First-principles data

Al2S3 (Cc) was studied in PBE, where its lowest optical phonon at the zone centre (negative if imaginary) equals 77.97 cm⁻¹. Within rev-vdW-DF2, Ga2B2AsSb3 (Pm, no. 6) is found to have a density of states within about 0.2 eV of the Fermi level of 0.135 states/eV per atom.